DFT results

At the Boltzmann equation in r²SCAN, with Th's mass set to 118.7 level, ThNiSn (F-43m) (temperature: 300, mass of: Th, mass: 118.7) shows a relative coherence contribution to the lattice thermal conductivity at 300 K (BTE, r2SCAN, one element's mass changed) of 1.28 %, a four-phonon contribution to the total scattering rate of heat-carrying phonons at 300 K with one element's mass modified (BTE, r2SCAN) of 14.3 %, a phonon MFP at 50% κ_L accumulation at 300 K from the r2SCAN BTE with the atomic mass of one element modified of 21.0 nm, a r2SCAN phonon thermal conductivity in the a direction at 300 K from Boltzmann transport theory with one element's mass artificially altered of 8.08 W/m·K, a κ_L along b at 300 K (r2SCAN, phonon BTE, modified mass for one element) of 8.08 W/m·K and a r²SCAN Boltzmann transport lattice thermal conductivity κ_lat along c at 300 K with an artificial mass for one element of 8.08 W/m·K.
At the Boltzmann equation in r²SCAN, with Y's mass set to 232 level, trigonal yttrium oxyselenide (P-3m1, no. 164) (temperature: 300, mass of: Y, mass: 232.0) shows a relative coherence contribution to the lattice thermal conductivity at 300 K (BTE, r2SCAN, one element's mass changed) of 0.60 %, a four-phonon contribution to the total scattering rate of heat-carrying phonons at 300 K with one element's mass modified (BTE, r2SCAN) of 6.0 %, a phonon MFP at 50% κ_L accumulation at 300 K from the r2SCAN BTE with the atomic mass of one element modified of 40.4 nm, a r2SCAN phonon thermal conductivity in the a direction at 300 K from Boltzmann transport theory with one element's mass artificially altered of 14.38 W/m·K, a κ_L along b at 300 K (r2SCAN, phonon BTE, modified mass for one element) of 14.38 W/m·K and a r²SCAN Boltzmann transport lattice thermal conductivity κ_lat along c at 300 K with an artificial mass for one element of 9.11 W/m·K.
At the Boltzmann equation in r²SCAN, with Si's mass set to 300 level, magnesium metasilicate ilmenite (temperature: 300, mass of: Si, mass: 300.0) shows a relative coherence contribution to the lattice thermal conductivity at 300 K (BTE, r2SCAN, one element's mass changed) of 1.98 %, a four-phonon contribution to the total scattering rate of heat-carrying phonons at 300 K with one element's mass modified (BTE, r2SCAN) of 2.1 %, a phonon MFP at 50% κ_L accumulation at 300 K from the r2SCAN BTE with the atomic mass of one element modified of 122.2 nm, a r2SCAN phonon thermal conductivity in the a direction at 300 K from Boltzmann transport theory with one element's mass artificially altered of 18.49 W/m·K, a κ_L along b at 300 K (r2SCAN, phonon BTE, modified mass for one element) of 18.49 W/m·K and a r²SCAN Boltzmann transport lattice thermal conductivity κ_lat along c at 300 K with an artificial mass for one element of 13.07 W/m·K.
At the Boltzmann equation in r²SCAN, with Cu's mass set to 225.8 level, sulvanite-type Cu3TaS4 (P-43m) (temperature: 300, mass of: Cu, mass: 225.8) shows a relative coherence contribution to the lattice thermal conductivity at 300 K (BTE, r2SCAN, one element's mass changed) of 3.16 %, a four-phonon contribution to the total scattering rate of heat-carrying phonons at 300 K with one element's mass modified (BTE, r2SCAN) of 7.9 %, a phonon MFP at 50% κ_L accumulation at 300 K from the r2SCAN BTE with the atomic mass of one element modified of 177.4 nm, a r2SCAN phonon thermal conductivity in the a direction at 300 K from Boltzmann transport theory with one element's mass artificially altered of 2.85 W/m·K, a κ_L along b at 300 K (r2SCAN, phonon BTE, modified mass for one element) of 2.85 W/m·K and a r²SCAN Boltzmann transport lattice thermal conductivity κ_lat along c at 300 K with an artificial mass for one element of 2.85 W/m·K.
At the Boltzmann equation in r²SCAN, with Be's mass set to 65.4 level, orthorhombic ZnBeO2 (Pna2_1, no. 33) (temperature: 300, mass of: Be, mass: 65.4) shows a relative coherence contribution to the lattice thermal conductivity at 300 K (BTE, r2SCAN, one element's mass changed) of 1.49 %, a four-phonon contribution to the total scattering rate of heat-carrying phonons at 300 K with one element's mass modified (BTE, r2SCAN) of 4.3 %, a phonon MFP at 50% κ_L accumulation at 300 K from the r2SCAN BTE with the atomic mass of one element modified of 191.5 nm, a r2SCAN phonon thermal conductivity in the a direction at 300 K from Boltzmann transport theory with one element's mass artificially altered of 22.19 W/m·K, a κ_L along b at 300 K (r2SCAN, phonon BTE, modified mass for one element) of 27.68 W/m·K and a r²SCAN Boltzmann transport lattice thermal conductivity κ_lat along c at 300 K with an artificial mass for one element of 26.35 W/m·K.
At the Boltzmann equation in r²SCAN, with Sm's mass set to 88.9 level, orthorhombic Sm3GaO6 (Cmc2_1, no. 36) (temperature: 300, mass of: Sm, mass: 88.9) shows a relative coherence contribution to the lattice thermal conductivity at 300 K (BTE, r2SCAN, one element's mass changed) of 7.90 %, a four-phonon contribution to the total scattering rate of heat-carrying phonons at 300 K with one element's mass modified (BTE, r2SCAN) of 4.3 %, a phonon MFP at 50% κ_L accumulation at 300 K from the r2SCAN BTE with the atomic mass of one element modified of 52.9 nm, a r2SCAN phonon thermal conductivity in the a direction at 300 K from Boltzmann transport theory with one element's mass artificially altered of 5.29 W/m·K, a κ_L along b at 300 K (r2SCAN, phonon BTE, modified mass for one element) of 4.34 W/m·K and a r²SCAN Boltzmann transport lattice thermal conductivity κ_lat along c at 300 K with an artificial mass for one element of 6.54 W/m·K.
According to Boltzmann equation in r²SCAN+rVV10, with O's mass set to 128, tetragonal ZrOTe (P4/nmm, no. 129) (temperature: 300, mass of: O, mass: 128.0) has a relative coherence contribution to the lattice thermal conductivity at 300 K (BTE, r2SCAN, one element's mass changed) of 1.50 %, a four-phonon contribution to the total scattering rate of heat-carrying phonons at 300 K with one element's mass modified (BTE, r2SCAN) of 3.5 %, a phonon MFP at 50% κ_L accumulation at 300 K from the r2SCAN BTE with the atomic mass of one element modified of 59.3 nm, a r2SCAN phonon thermal conductivity in the a direction at 300 K from Boltzmann transport theory with one element's mass artificially altered of 10.67 W/m·K, a κ_L along b at 300 K (r2SCAN, phonon BTE, modified mass for one element) of 10.67 W/m·K and a r²SCAN Boltzmann transport lattice thermal conductivity κ_lat along c at 300 K with an artificial mass for one element of 1.86 W/m·K.
At the Boltzmann equation in r²SCAN+rVV10, with Ag's mass set to 63.5 level, tetragonal AgInSnSe4 (I-4, no. 82) (temperature: 300, grain: 20, mass of: Ag, mass: 63.5) shows a relative coherence contribution to the lattice thermal conductivity at 300 K (BTE, r2SCAN, one element's mass changed) of 2.92 %, a four-phonon contribution to the total scattering rate of heat-carrying phonons at 300 K with one element's mass modified (BTE, r2SCAN) of 20.5 %, a phonon MFP at 50% κ_L accumulation at 300 K from the r2SCAN BTE with the atomic mass of one element modified of 49.2 nm, a r2SCAN phonon thermal conductivity in the a direction at 300 K from Boltzmann transport theory with one element's mass artificially altered of 1.75 W/m·K, a κ_L along b at 300 K (r2SCAN, phonon BTE, modified mass for one element) of 1.75 W/m·K and a r²SCAN Boltzmann transport lattice thermal conductivity κ_lat along c at 300 K with an artificial mass for one element of 2.52 W/m·K.
According to Boltzmann equation in r²SCAN, with Be's mass set to 24.3, tetragonal CuBe2GaSe4 (I-42m, no. 121) (temperature: 300, mass of: Be, mass: 24.3) has a relative coherence contribution to the lattice thermal conductivity at 300 K (BTE, r2SCAN, one element's mass changed) of 1.00 %, a four-phonon contribution to the total scattering rate of heat-carrying phonons at 300 K with one element's mass modified (BTE, r2SCAN) of 10.0 %, a phonon MFP at 50% κ_L accumulation at 300 K from the r2SCAN BTE with the atomic mass of one element modified of 129.0 nm, a r2SCAN phonon thermal conductivity in the a direction at 300 K from Boltzmann transport theory with one element's mass artificially altered of 16.01 W/m·K, a κ_L along b at 300 K (r2SCAN, phonon BTE, modified mass for one element) of 16.01 W/m·K and a r²SCAN Boltzmann transport lattice thermal conductivity κ_lat along c at 300 K with an artificial mass for one element of 13.37 W/m·K.
At the Boltzmann equation in r²SCAN, with Al's mass set to 69.7 level, rhombohedral ordered AlAs0.5P0.5 (R3m, no. 160) (temperature: 300, mass of: Al, mass: 69.7) shows a relative coherence contribution to the lattice thermal conductivity at 300 K (BTE, r2SCAN, one element's mass changed) of 0.17 %, a four-phonon contribution to the total scattering rate of heat-carrying phonons at 300 K with one element's mass modified (BTE, r2SCAN) of 8.3 %, a phonon MFP at 50% κ_L accumulation at 300 K from the r2SCAN BTE with the atomic mass of one element modified of 308.8 nm, a r2SCAN phonon thermal conductivity in the a direction at 300 K from Boltzmann transport theory with one element's mass artificially altered of 48.89 W/m·K, a κ_L along b at 300 K (r2SCAN, phonon BTE, modified mass for one element) of 48.89 W/m·K and a r²SCAN Boltzmann transport lattice thermal conductivity κ_lat along c at 300 K with an artificial mass for one element of 44.22 W/m·K.
At the Boltzmann equation in r²SCAN, with Ti's mass set to 12 level, monoclinic Al4TiO8 (C2/m, no. 12) (temperature: 300, mass of: Ti, mass: 12.0) shows a relative coherence contribution to the lattice thermal conductivity at 300 K (BTE, r2SCAN, one element's mass changed) of 2.94 %, a four-phonon contribution to the total scattering rate of heat-carrying phonons at 300 K with one element's mass modified (BTE, r2SCAN) of 4.5 %, a phonon MFP at 50% κ_L accumulation at 300 K from the r2SCAN BTE with the atomic mass of one element modified of 38.7 nm, a r2SCAN phonon thermal conductivity in the a direction at 300 K from Boltzmann transport theory with one element's mass artificially altered of 15.11 W/m·K, a κ_L along b at 300 K (r2SCAN, phonon BTE, modified mass for one element) of 37.74 W/m·K and a r²SCAN Boltzmann transport lattice thermal conductivity κ_lat along c at 300 K with an artificial mass for one element of 18.27 W/m·K.
According to Boltzmann equation in r²SCAN, with Mg's mass set to 65.4, tetragonal ordered Mg0.5Cd0.25Zn0.25Se (I-42m, no. 121) (temperature: 300, mass of: Mg, mass: 65.4) has a relative coherence contribution to the lattice thermal conductivity at 300 K (BTE, r2SCAN, one element's mass changed) of 2.00 %, a four-phonon contribution to the total scattering rate of heat-carrying phonons at 300 K with one element's mass modified (BTE, r2SCAN) of 15.0 %, a phonon MFP at 50% κ_L accumulation at 300 K from the r2SCAN BTE with the atomic mass of one element modified of 103.3 nm, a r2SCAN phonon thermal conductivity in the a direction at 300 K from Boltzmann transport theory with one element's mass artificially altered of 7.87 W/m·K, a κ_L along b at 300 K (r2SCAN, phonon BTE, modified mass for one element) of 7.87 W/m·K and a r²SCAN Boltzmann transport lattice thermal conductivity κ_lat along c at 300 K with an artificial mass for one element of 7.16 W/m·K.
According to Boltzmann equation in r²SCAN, with Ca's mass set to 87.6, aragonite (calcium carbonate) (temperature: 300, mass of: Ca, mass: 87.6) has a relative coherence contribution to the lattice thermal conductivity at 300 K (BTE, r2SCAN, one element's mass changed) of 17.02 %, a four-phonon contribution to the total scattering rate of heat-carrying phonons at 300 K with one element's mass modified (BTE, r2SCAN) of 18.3 %, a phonon MFP at 50% κ_L accumulation at 300 K from the r2SCAN BTE with the atomic mass of one element modified of 8.1 nm, a r2SCAN phonon thermal conductivity in the a direction at 300 K from Boltzmann transport theory with one element's mass artificially altered of 2.41 W/m·K, a κ_L along b at 300 K (r2SCAN, phonon BTE, modified mass for one element) of 2.22 W/m·K and a r²SCAN Boltzmann transport lattice thermal conductivity κ_lat along c at 300 K with an artificial mass for one element of 1.98 W/m·K.
According to Boltzmann equation in r²SCAN, with Ni's mass set to 106.4, rhombohedral Ca4NiO6 (R-3c, no. 167) (temperature: 300, mass of: Ni, mass: 106.4) has a relative coherence contribution to the lattice thermal conductivity at 300 K (BTE, r2SCAN, one element's mass changed) of 10.33 %, a four-phonon contribution to the total scattering rate of heat-carrying phonons at 300 K with one element's mass modified (BTE, r2SCAN) of 5.3 %, a phonon MFP at 50% κ_L accumulation at 300 K from the r2SCAN BTE with the atomic mass of one element modified of 20.9 nm, a r2SCAN phonon thermal conductivity in the a direction at 300 K from Boltzmann transport theory with one element's mass artificially altered of 4.71 W/m·K, a κ_L along b at 300 K (r2SCAN, phonon BTE, modified mass for one element) of 4.71 W/m·K and a r²SCAN Boltzmann transport lattice thermal conductivity κ_lat along c at 300 K with an artificial mass for one element of 5.65 W/m·K.
According to Boltzmann equation in r²SCAN, with Ca's mass set to 300, tetragonal CaCu2O4 (I4_1/a, no. 88) (temperature: 300, mass of: Ca, mass: 300.0) has a relative coherence contribution to the lattice thermal conductivity at 300 K (BTE, r2SCAN, one element's mass changed) of 2.39 %, a four-phonon contribution to the total scattering rate of heat-carrying phonons at 300 K with one element's mass modified (BTE, r2SCAN) of 4.7 %, a phonon MFP at 50% κ_L accumulation at 300 K from the r2SCAN BTE with the atomic mass of one element modified of 176.1 nm, a r2SCAN phonon thermal conductivity in the a direction at 300 K from Boltzmann transport theory with one element's mass artificially altered of 9.65 W/m·K, a κ_L along b at 300 K (r2SCAN, phonon BTE, modified mass for one element) of 9.65 W/m·K and a r²SCAN Boltzmann transport lattice thermal conductivity κ_lat along c at 300 K with an artificial mass for one element of 12.01 W/m·K.
According to Boltzmann equation in r²SCAN+rVV10, with As's mass set to 121.8, BeCdSn2As4 (I-42m) (temperature: 300, mass of: As, mass: 121.8) has a relative coherence contribution to the lattice thermal conductivity at 300 K (BTE, r2SCAN, one element's mass changed) of 0.41 %, a four-phonon contribution to the total scattering rate of heat-carrying phonons at 300 K with one element's mass modified (BTE, r2SCAN) of 10.6 %, a phonon MFP at 50% κ_L accumulation at 300 K from the r2SCAN BTE with the atomic mass of one element modified of 323.7 nm, a r2SCAN phonon thermal conductivity in the a direction at 300 K from Boltzmann transport theory with one element's mass artificially altered of 14.09 W/m·K, a κ_L along b at 300 K (r2SCAN, phonon BTE, modified mass for one element) of 14.09 W/m·K and a r²SCAN Boltzmann transport lattice thermal conductivity κ_lat along c at 300 K with an artificial mass for one element of 11.95 W/m·K.
According to Boltzmann equation in r²SCAN, with In's mass set to 50.9, orthorhombic indium vanadate (Cmcm, no. 63) (temperature: 300, mass of: In, mass: 50.9) has a relative coherence contribution to the lattice thermal conductivity at 300 K (BTE, r2SCAN, one element's mass changed) of 2.42 %, a four-phonon contribution to the total scattering rate of heat-carrying phonons at 300 K with one element's mass modified (BTE, r2SCAN) of 6.7 %, a phonon MFP at 50% κ_L accumulation at 300 K from the r2SCAN BTE with the atomic mass of one element modified of 49.8 nm, a r2SCAN phonon thermal conductivity in the a direction at 300 K from Boltzmann transport theory with one element's mass artificially altered of 16.24 W/m·K, a κ_L along b at 300 K (r2SCAN, phonon BTE, modified mass for one element) of 10.74 W/m·K and a r²SCAN Boltzmann transport lattice thermal conductivity κ_lat along c at 300 K with an artificial mass for one element of 12.95 W/m·K.
According to Boltzmann equation in r²SCAN, with O's mass set to 4, rock-salt strontium oxide (temperature: 300, mass of: O, mass: 4.0) has a relative coherence contribution to the lattice thermal conductivity at 300 K (BTE, r2SCAN, one element's mass changed) of 0.44 %, a four-phonon contribution to the total scattering rate of heat-carrying phonons at 300 K with one element's mass modified (BTE, r2SCAN) of 19.7 %, a phonon MFP at 50% κ_L accumulation at 300 K from the r2SCAN BTE with the atomic mass of one element modified of 60.0 nm, a r2SCAN phonon thermal conductivity in the a direction at 300 K from Boltzmann transport theory with one element's mass artificially altered of 28.74 W/m·K, a κ_L along b at 300 K (r2SCAN, phonon BTE, modified mass for one element) of 28.74 W/m·K and a r²SCAN Boltzmann transport lattice thermal conductivity κ_lat along c at 300 K with an artificial mass for one element of 28.74 W/m·K.
According to Boltzmann equation in r²SCAN, with Ag's mass set to 197, chalcopyrite silver indium telluride (temperature: 300, grain: 20, mass of: Ag, mass: 197.0) has a relative coherence contribution to the lattice thermal conductivity at 300 K (BTE, r2SCAN, one element's mass changed) of 4.88 %, a four-phonon contribution to the total scattering rate of heat-carrying phonons at 300 K with one element's mass modified (BTE, r2SCAN) of 33.3 %, a phonon MFP at 50% κ_L accumulation at 300 K from the r2SCAN BTE with the atomic mass of one element modified of 111.3 nm, a r2SCAN phonon thermal conductivity in the a direction at 300 K from Boltzmann transport theory with one element's mass artificially altered of 1.24 W/m·K, a κ_L along b at 300 K (r2SCAN, phonon BTE, modified mass for one element) of 1.24 W/m·K and a r²SCAN Boltzmann transport lattice thermal conductivity κ_lat along c at 300 K with an artificial mass for one element of 1.36 W/m·K.
According to Boltzmann equation in r²SCAN+rVV10, with Tl's mass set to 85.5, tetragonal Tl2HgSnTe4 (I-42m, no. 121) (temperature: 300, mass of: Tl, mass: 85.5) has a relative coherence contribution to the lattice thermal conductivity at 300 K (BTE, r2SCAN, one element's mass changed) of 24.73 %, a four-phonon contribution to the total scattering rate of heat-carrying phonons at 300 K with one element's mass modified (BTE, r2SCAN) of 24.1 %, a phonon MFP at 50% κ_L accumulation at 300 K from the r2SCAN BTE with the atomic mass of one element modified of 8.5 nm, a r2SCAN phonon thermal conductivity in the a direction at 300 K from Boltzmann transport theory with one element's mass artificially altered of 0.32 W/m·K, a κ_L along b at 300 K (r2SCAN, phonon BTE, modified mass for one element) of 0.32 W/m·K and a r²SCAN Boltzmann transport lattice thermal conductivity κ_lat along c at 300 K with an artificial mass for one element of 0.53 W/m·K.
According to Boltzmann equation in r²SCAN, with Hf's mass set to 47.9, orthorhombic Zn3Hf2O7 (Cmc2_1, no. 36) (temperature: 300, mass of: Hf, mass: 47.9) has a relative coherence contribution to the lattice thermal conductivity at 300 K (BTE, r2SCAN, one element's mass changed) of 20.92 %, a four-phonon contribution to the total scattering rate of heat-carrying phonons at 300 K with one element's mass modified (BTE, r2SCAN) of 7.1 %, a phonon MFP at 50% κ_L accumulation at 300 K from the r2SCAN BTE with the atomic mass of one element modified of 33.2 nm, a r2SCAN phonon thermal conductivity in the a direction at 300 K from Boltzmann transport theory with one element's mass artificially altered of 3.80 W/m·K, a κ_L along b at 300 K (r2SCAN, phonon BTE, modified mass for one element) of 3.64 W/m·K and a r²SCAN Boltzmann transport lattice thermal conductivity κ_lat along c at 300 K with an artificial mass for one element of 3.69 W/m·K.
According to Boltzmann equation in r²SCAN, with Ga's mass set to 27, Y4Ga4O11 (P1) (temperature: 300, grain: 20, mass of: Ga, mass: 27.0) has a relative coherence contribution to the lattice thermal conductivity at 300 K (BTE, r2SCAN, one element's mass changed) of 22.92 %, a four-phonon contribution to the total scattering rate of heat-carrying phonons at 300 K with one element's mass modified (BTE, r2SCAN) of 8.4 %, a phonon MFP at 50% κ_L accumulation at 300 K from the r2SCAN BTE with the atomic mass of one element modified of 26.5 nm, a r2SCAN phonon thermal conductivity in the a direction at 300 K from Boltzmann transport theory with one element's mass artificially altered of 3.37 W/m·K, a κ_L along b at 300 K (r2SCAN, phonon BTE, modified mass for one element) of 3.15 W/m·K and a r²SCAN Boltzmann transport lattice thermal conductivity κ_lat along c at 300 K with an artificial mass for one element of 3.58 W/m·K.
According to Boltzmann equation in r²SCAN, with Sn's mass set to 72.6, orthorhombic CdSnAsP (I2_12_12_1, no. 24) (temperature: 300, mass of: Sn, mass: 72.6) has a relative coherence contribution to the lattice thermal conductivity at 300 K (BTE, r2SCAN, one element's mass changed) of 0.71 %, a four-phonon contribution to the total scattering rate of heat-carrying phonons at 300 K with one element's mass modified (BTE, r2SCAN) of 13.0 %, a phonon MFP at 50% κ_L accumulation at 300 K from the r2SCAN BTE with the atomic mass of one element modified of 259.8 nm, a r2SCAN phonon thermal conductivity in the a direction at 300 K from Boltzmann transport theory with one element's mass artificially altered of 8.24 W/m·K, a κ_L along b at 300 K (r2SCAN, phonon BTE, modified mass for one element) of 8.43 W/m·K and a r²SCAN Boltzmann transport lattice thermal conductivity κ_lat along c at 300 K with an artificial mass for one element of 8.05 W/m·K.
At the Boltzmann equation in r²SCAN, with Pt's mass set to 118.7 level, cubic Dy2Pt2O7 (Fd-3m, no. 227) (temperature: 300, mass of: Pt, mass: 118.7) shows a relative coherence contribution to the lattice thermal conductivity at 300 K (BTE, r2SCAN, one element's mass changed) of 2.98 %, a four-phonon contribution to the total scattering rate of heat-carrying phonons at 300 K with one element's mass modified (BTE, r2SCAN) of 4.3 %, a phonon MFP at 50% κ_L accumulation at 300 K from the r2SCAN BTE with the atomic mass of one element modified of 216.3 nm, a r2SCAN phonon thermal conductivity in the a direction at 300 K from Boltzmann transport theory with one element's mass artificially altered of 14.19 W/m·K, a κ_L along b at 300 K (r2SCAN, phonon BTE, modified mass for one element) of 14.19 W/m·K and a r²SCAN Boltzmann transport lattice thermal conductivity κ_lat along c at 300 K with an artificial mass for one element of 14.19 W/m·K.
At the Boltzmann equation in r²SCAN, with Si's mass set to 72.6 level, orthorhombic copper zinc silicon selenide (temperature: 300, mass of: Si, mass: 72.6) shows a relative coherence contribution to the lattice thermal conductivity at 300 K (BTE, r2SCAN, one element's mass changed) of 3.00 %, a four-phonon contribution to the total scattering rate of heat-carrying phonons at 300 K with one element's mass modified (BTE, r2SCAN) of 13.0 %, a phonon MFP at 50% κ_L accumulation at 300 K from the r2SCAN BTE with the atomic mass of one element modified of 179.7 nm, a r2SCAN phonon thermal conductivity in the a direction at 300 K from Boltzmann transport theory with one element's mass artificially altered of 5.57 W/m·K, a κ_L along b at 300 K (r2SCAN, phonon BTE, modified mass for one element) of 4.76 W/m·K and a r²SCAN Boltzmann transport lattice thermal conductivity κ_lat along c at 300 K with an artificial mass for one element of 6.04 W/m·K.
According to Boltzmann equation in r²SCAN, with Li's mass set to 108, monoclinic lithium zinc germanate (Pc, no. 7) (temperature: 300, mass of: Li, mass: 108.0) has a relative coherence contribution to the lattice thermal conductivity at 300 K (BTE, r2SCAN, one element's mass changed) of 2.55 %, a four-phonon contribution to the total scattering rate of heat-carrying phonons at 300 K with one element's mass modified (BTE, r2SCAN) of 6.0 %, a phonon MFP at 50% κ_L accumulation at 300 K from the r2SCAN BTE with the atomic mass of one element modified of 100.5 nm, a r2SCAN phonon thermal conductivity in the a direction at 300 K from Boltzmann transport theory with one element's mass artificially altered of 9.65 W/m·K, a κ_L along b at 300 K (r2SCAN, phonon BTE, modified mass for one element) of 8.49 W/m·K and a r²SCAN Boltzmann transport lattice thermal conductivity κ_lat along c at 300 K with an artificial mass for one element of 9.02 W/m·K.
At the Boltzmann equation in r²SCAN+rVV10, with Se's mass set to 127.6 level, CuIn2PSe2 (I-4m2) (temperature: 300, mass of: Se, mass: 127.6) shows a relative coherence contribution to the lattice thermal conductivity at 300 K (BTE, r2SCAN, one element's mass changed) of 0.87 %, a four-phonon contribution to the total scattering rate of heat-carrying phonons at 300 K with one element's mass modified (BTE, r2SCAN) of 22.5 %, a phonon MFP at 50% κ_L accumulation at 300 K from the r2SCAN BTE with the atomic mass of one element modified of 72.8 nm, a r2SCAN phonon thermal conductivity in the a direction at 300 K from Boltzmann transport theory with one element's mass artificially altered of 8.26 W/m·K, a κ_L along b at 300 K (r2SCAN, phonon BTE, modified mass for one element) of 8.26 W/m·K and a r²SCAN Boltzmann transport lattice thermal conductivity κ_lat along c at 300 K with an artificial mass for one element of 4.82 W/m·K.
According to Boltzmann equation in r²SCAN+rVV10, with P's mass set to 74.9, rhombohedral Ca2PBr (R-3m, no. 166) (temperature: 300, mass of: P, mass: 74.9) has a relative coherence contribution to the lattice thermal conductivity at 300 K (BTE, r2SCAN, one element's mass changed) of 3.45 %, a four-phonon contribution to the total scattering rate of heat-carrying phonons at 300 K with one element's mass modified (BTE, r2SCAN) of 15.8 %, a phonon MFP at 50% κ_L accumulation at 300 K from the r2SCAN BTE with the atomic mass of one element modified of 10.0 nm, a r2SCAN phonon thermal conductivity in the a direction at 300 K from Boltzmann transport theory with one element's mass artificially altered of 3.19 W/m·K, a κ_L along b at 300 K (r2SCAN, phonon BTE, modified mass for one element) of 3.19 W/m·K and a r²SCAN Boltzmann transport lattice thermal conductivity κ_lat along c at 300 K with an artificial mass for one element of 1.92 W/m·K.
At the Boltzmann equation in r²SCAN, with Ge's mass set to 28.1 level, monoclinic Na2ZnGeO4 (Pc, no. 7) (temperature: 300, mass of: Ge, mass: 28.1) shows a relative coherence contribution to the lattice thermal conductivity at 300 K (BTE, r2SCAN, one element's mass changed) of 6.00 %, a four-phonon contribution to the total scattering rate of heat-carrying phonons at 300 K with one element's mass modified (BTE, r2SCAN) of 9.0 %, a phonon MFP at 50% κ_L accumulation at 300 K from the r2SCAN BTE with the atomic mass of one element modified of 61.1 nm, a r2SCAN phonon thermal conductivity in the a direction at 300 K from Boltzmann transport theory with one element's mass artificially altered of 6.49 W/m·K, a κ_L along b at 300 K (r2SCAN, phonon BTE, modified mass for one element) of 5.09 W/m·K and a r²SCAN Boltzmann transport lattice thermal conductivity κ_lat along c at 300 K with an artificial mass for one element of 7.26 W/m·K.
At the Boltzmann equation in r²SCAN, with Br's mass set to 126.9 level, rhombohedral Tb7RhBr12 (R-3, no. 148) (temperature: 300, mass of: Br, mass: 126.9) shows a relative coherence contribution to the lattice thermal conductivity at 300 K (BTE, r2SCAN, one element's mass changed) of 18.00 %, a four-phonon contribution to the total scattering rate of heat-carrying phonons at 300 K with one element's mass modified (BTE, r2SCAN) of 12.0 %, a phonon MFP at 50% κ_L accumulation at 300 K from the r2SCAN BTE with the atomic mass of one element modified of 22.1 nm, a r2SCAN phonon thermal conductivity in the a direction at 300 K from Boltzmann transport theory with one element's mass artificially altered of 0.48 W/m·K, a κ_L along b at 300 K (r2SCAN, phonon BTE, modified mass for one element) of 0.48 W/m·K and a r²SCAN Boltzmann transport lattice thermal conductivity κ_lat along c at 300 K with an artificial mass for one element of 0.53 W/m·K.
According to Boltzmann equation in r²SCAN, with Ba's mass set to 34.3, orthorhombic Ba2YGaTe5 (Cmc2_1, no. 36) (temperature: 300, mass of: Ba, mass: 34.3) has a relative coherence contribution to the lattice thermal conductivity at 300 K (BTE, r2SCAN, one element's mass changed) of 6.90 %, a four-phonon contribution to the total scattering rate of heat-carrying phonons at 300 K with one element's mass modified (BTE, r2SCAN) of 7.1 %, a phonon MFP at 50% κ_L accumulation at 300 K from the r2SCAN BTE with the atomic mass of one element modified of 27.3 nm, a r2SCAN phonon thermal conductivity in the a direction at 300 K from Boltzmann transport theory with one element's mass artificially altered of 2.95 W/m·K, a κ_L along b at 300 K (r2SCAN, phonon BTE, modified mass for one element) of 0.71 W/m·K and a r²SCAN Boltzmann transport lattice thermal conductivity κ_lat along c at 300 K with an artificial mass for one element of 0.87 W/m·K.
At the Boltzmann equation in r²SCAN, with S's mass set to 79 level, ullmannite-type BiIrS (temperature: 300, mass of: S, mass: 79.0) shows a relative coherence contribution to the lattice thermal conductivity at 300 K (BTE, r2SCAN, one element's mass changed) of 0.81 %, a four-phonon contribution to the total scattering rate of heat-carrying phonons at 300 K with one element's mass modified (BTE, r2SCAN) of 2.6 %, a phonon MFP at 50% κ_L accumulation at 300 K from the r2SCAN BTE with the atomic mass of one element modified of 101.6 nm, a r2SCAN phonon thermal conductivity in the a direction at 300 K from Boltzmann transport theory with one element's mass artificially altered of 9.47 W/m·K, a κ_L along b at 300 K (r2SCAN, phonon BTE, modified mass for one element) of 9.47 W/m·K and a r²SCAN Boltzmann transport lattice thermal conductivity κ_lat along c at 300 K with an artificial mass for one element of 9.47 W/m·K.